{"compound": "monoclinic HfO2", "system": "O_i–Ti_Hf complex, charge -1, spin 1/2, about C1 symmetry, nucleus: Hf with 8 O at 2.05 to 2.33 Å, 2.12 Å from the atom with the most spin", "method": "r2SCAN on HSE06 geometries", "remark": "this charge is never the stable one", "Voronoi spin population of the atom [electrons]": -0.014}